Q: What does BEEF-vdW give for 1T-ZrS2 (P-3m1)?
A: The computed band gap is 1.21 eV.
In the lab, it shows a band gap of 1.68 eV (1T).